[DFT (r2SCAN)] Sn3Pt3La2 (P63/mcm), treated as non-magnetic: ΔE_f = -0.82 eV/atom
[r2SCAN+rVV10] CsYCoS3 (Cmcm): ΔE_f = -1.62 eV/atom
[DFT (r2SCAN)] CdS2O6 (R-3): ΔE_f = -1.35 eV/atom
[DFT (r2SCAN)] K3NaO2 (P42/mcm): ΔE_f = -1.16 eV/atom
[DFT (PBEsol)] TiOF2 (R-3): ΔE_f = -3.28 eV/atom
[r2SCAN+U] Co3CuKO8 (C2/m): ΔE_f = -1.03 eV/atom
[r2SCAN+U] VMnLiO5 (R32): ΔE_f = -2.15 eV/atom
[DFT (PBE)] MnBa4O5 (Pmmn): ΔE_f = -2.29 eV/atom